First-principles data

HSE06 predicts that Rb2H2Te (C2/c) has a calculated band gap of 3.88 eV.